Calculated properties

When a defect pair of a lithium interstitial defect and a silicon substitutional in diamond-cubic germanium (at the measured lattice, charge +1, C2v symmetry, local vibrational mode: the 2nd highest of 6) is calculated with HSE06, the harmonic mode frequency ω (64-site supercell, Brillouin zone sampled at one point) is 401 cm⁻¹.
We ran r²SCAN on a defect pair of a fluorine interstitial defect and a beryllium-on-silicon substitution in 4H-silicon carbide (4H polytype, charge 0, Cs symmetry, atom: the defect's F, with 1 C and 1 Be as neighbours) and found that its single-atom spring constant k_max along the stiffest direction with all other atoms clamped is 29.0 eV/Å², its on-site force constant along the intermediate principal axis (all other atoms fixed) is 10.0 eV/Å² and its minimum principal value of the onsite force-constant tensor Φii (all other atoms clamped) is 2.54 eV/Å².